First-principles data

| formula | space group | system | functional | result |
|---|---|---|---|---|
| NiZnGe | F4̄3m | spin-orbit: if heavy | r2SCAN with the coupling to phonons | Sommerfeld coefficient γ (r2SCAN, SOC-corrected where applicable) 4.24 mJ/(mol K²) |
| LuZrCdTl₅ | Pmmm | - | Eliashberg theory (on r2SCAN's linear response, with PBEsol's spin-orbit correction) | Sommerfeld coefficient γ (r2SCAN, SOC-corrected where applicable) 11.19 mJ/(mol K²); anisotropic Migdal–Eliashberg critical temperature T_c (r²SCAN, SOC-corrected where applicable) 0.8 K; λ_ep (r2SCAN, with any SOC correction) 0.54; r2SCAN-based isotropic Migdal–Eliashberg critical temperature corrected for spin-orbit interaction where applicable 0.8 K; clean-limit London penetration depth (r2SCAN, with any spin-orbit correction) 56 nm; intrinsic coherence length ξ_0 (r²SCAN, SOC-corrected where applicable) 733 nm |